formula  space group  case  method  carbon-13 contact hyperfine coupling [MHz]  ¹³C anisotropic hyperfine parameter b (A∥ = a + 2b) [MHz]  local spin population from Voronoi analysis [electrons]
C  Fd-3m  Be on C's site next to Mg on C's site, charge +1, spin 1/2, about Cs symmetry, nucleus: C with 4 C at 1.48 to 1.55 Å, 1.48 Å from the atom with the most spin, mean of 2 alike  PBEsol on HSE06 geometries  -8.84  1.34  0.004
4H-SiC  -  (Al_Si–B_Si) defect complex, 4H polytype, charge -1, spin 1/2, on the hexagonal site of Si and the quasi-cubic site of Si, about Cs symmetry, nucleus: C with 4 Si at 1.88 to 1.90 Å, 2.94 Å from the atom with the most spin, mean of 2 alike  PBEsol on HSE06 geometries  11.7  5.50  0.051